Calculated properties

- Rb3Ca2Cl7 (I4/mmm), +1% biaxial strain in the (110) plane: PBEsol relative change in the (110) interplanar spacing -0.872 %
- NaTaSO2 (P4/mmm), +1% biaxial strain in the (110) plane: LDA relative change in the (110) interplanar spacing -0.660 %
- W2Al (P4_2/mnm, no. 136), +0.5% (110) biaxial strain: PBE relative change in the (110) interplanar spacing -0.354 %
- CoPd2Ni (P4/mmm), +1.5% biaxial strain in the (110) plane: PBE relative change in the (110) interplanar spacing -1.146 %
- L10 PtFe, -3% (110) biaxial strain: PBEsol (remark: not the ground state) relative change in the (110) interplanar spacing 3.417 %
- t-zirconia, -2.4% (110) biaxial strain: PBE relative change in the (110) interplanar spacing 0.983 %
- Sn5SSeTe3 (I4mm), +3% biaxial strain in the (110) plane: PBE relative change in the (110) interplanar spacing -0.408 %
- La2ZnTi3O10 (I-4m2, no. 119), +0.8% (110) biaxial strain: PBE relative change in the (110) interplanar spacing -0.589 %
- In2GaP3 (I-4m2, no. 119), -1% (110) biaxial strain: PBEsol relative change in the (110) interplanar spacing 1.044 %
- Na2MnGeS4 (I-42m, no. 121), -1.2% (110) biaxial strain: PBEsol relative change in the (110) interplanar spacing 0.917 %
- Sr3TiRuO7 (I4mm, no. 107), -4.5% (110) biaxial strain: PBEsol relative change in the (110) interplanar spacing 3.670 %
- Hf3NbO8 (P-4m2, no. 115), +0.8% (110) biaxial strain: r²SCAN relative change in the (110) interplanar spacing -0.392 %
- LaIrSi3 (I4mm), -1.5% biaxial strain in the (110) plane: r²SCAN relative change in the (110) interplanar spacing 1.281 %
- chalcopyrite CuTlSe2, -1.5% (110) biaxial strain: PBEsol relative change in the (110) interplanar spacing 1.444 %
- rutile CrO2 (P42/mnm), -2.4% biaxial strain in the (110) plane: PBEsol relative change in the (110) interplanar spacing 1.058 %
- Hf2N (P42/mnm), +1.2% biaxial strain in the (110) plane: PBEsol relative change in the (110) interplanar spacing -0.685 %
- tetragonal barium titanate, -1% (110) biaxial strain: PBEsol relative change in the (110) interplanar spacing 0.549 %
- Ti4CoNiCu2 (P4mm, no. 99), +2.4% (110) biaxial strain: PBE relative change in the (110) interplanar spacing -1.901 %
- Hf3Ge2 (P4/mbm, no. 127), -2% (110) biaxial strain: r²SCAN relative change in the (110) interplanar spacing 1.508 %
- HfTi2Si2 (I4/mmm), +2.4% biaxial strain in the (110) plane: PBE relative change in the (110) interplanar spacing -1.774 %
- InYAl2N4 (P-42m), +1% biaxial strain in the (110) plane: PBE relative change in the (110) interplanar spacing -0.697 %
- RhPt (P4/mmm, no. 123), -0.8% (110) biaxial strain: PBEsol relative change in the (110) interplanar spacing 0.888 %
- chalcopyrite ZnGeAs2 (I-42d), -0.5% biaxial strain in the (110) plane: PBEsol relative change in the (110) interplanar spacing 0.320 %
- BaCaTi2O6 (P4/mmm), -0.8% biaxial strain in the (110) plane: PBE relative change in the (110) interplanar spacing 0.490 %
- germanium disulfide-II, -0.5% (110) biaxial strain: PBEsol relative change in the (110) interplanar spacing 0.539 %
- Li3PS4 (I-42m), +0.75% biaxial strain in the (110) plane: PBE relative change in the (110) interplanar spacing -0.679 %
- K2NiF4-type strontium orthotitanate, -2% (110) biaxial strain: PBE relative change in the (110) interplanar spacing 1.363 %
- tetragonal Mo5Si3 (I4/mcm), +3% biaxial strain in the (110) plane: PBEsol relative change in the (110) interplanar spacing -2.006 %
- SmSbTe (P4/nmm), +2% biaxial strain in the (110) plane: PBE relative change in the (110) interplanar spacing -0.586 %
- BaSrTi2O6 (BST50) (P4/mmm, no. 123), +3.6% (110) biaxial strain: PBEsol relative change in the (110) interplanar spacing -2.192 %
- CdMgZn2Se4 (P-42m, no. 111), +2.4% (110) biaxial strain: PBE relative change in the (110) interplanar spacing -1.787 %
- AgIn (P4/mmm, no. 123), +3% (110) biaxial strain: r²SCAN relative change in the (110) interplanar spacing -3.458 %